When FeCoPt$_{2}$Ni$_{4}$ [#21] is calculated with r²SCAN+rVV10, the density of states within about 0.4 eV of the Fermi level is 0.787 states/eV per atom, the spin polarisation near the Fermi level is -65.06 % and the largest spin moment on one atom is 3.311 μB.
When ordered MnFeIn$_{0.5}$Ga$_{1.5}$ [#69] is calculated with r2SCAN meta-GGA (remark: not the ground state), the density of states within about 0.4 eV of the Fermi level is 0.443 states/eV per atom, the spin polarisation near the Fermi level is -12.49 % and the largest spin moment on one atom is 3.570 μB.
We ran optB88-vdW on LaTi$_{2}$Pd$_{2}$ [#69] and found that its density of states within about 0.4 eV of the Fermi level is 1.153 states/eV per atom.
We ran TM on AlB2-type ScB$_{2}$ [#191] and found that its density of states within about 0.4 eV of the Fermi level is 0.287 states/eV per atom.
We ran TM on ordered FeSn$_{0.5}$Si$_{0.5}$ [#71] and found that its density of states within about 0.4 eV of the Fermi level is 0.685 states/eV per atom.
When HfAsBi [#129] is calculated with mBEEF (remark: doubtful), the density of states within about 0.4 eV of the Fermi level is 0.186 states/eV per atom.
We ran DFT (PBEsol) on W$_{2}$Co$_{6}$AlCu$_{3}$ [#107] and found that its density of states within about 0.4 eV of the Fermi level is 1.079 states/eV per atom, its spin polarisation near the Fermi level is -30.63 %, its shear modulus (Hill average) is 97.11 GPa, its Young's modulus (Hill average) is 254.1 GPa, its highest zone-centre vibration of the computed cell is 334.9 cm⁻¹ and its largest spin moment on one atom is 1.322 μB.
We ran r2SCAN meta-GGA on TiNb3S8 [C2/m] and found that its density of states within about 0.4 eV of the Fermi level is 0.500 states/eV per atom.
We ran r2SCAN meta-GGA on Ca4MgCdPd4 [C2/m] and found that its density of states within about 0.4 eV of the Fermi level is 0.411 states/eV per atom, its highest zone-centre vibration of the computed cell is 284.2 cm⁻¹ and its energy of mixing from Ca2MgPd2 and Ca2CdPd2 in the Immm structure is 0.252 meV/atom.
When In$_{6}$PN$_{4}$Sb [#156] is calculated with r2SCAN meta-GGA, the density of states within about 0.4 eV of the Fermi level is 0.138 states/eV per atom.
When BaZn$_{2}$Bi$_{2}$ [#69] is calculated with HSEsol, the density of states within about 0.4 eV of the Fermi level is 0.218 states/eV per atom.
We ran DFT (PBEsol) on Y$_{2}$Rh$_{4}$GaB$_{3}$C$_{2}$ [#38] and found that its density of states within about 0.4 eV of the Fermi level is 0.395 states/eV per atom and its highest zone-centre vibration of the computed cell is 1230 cm⁻¹.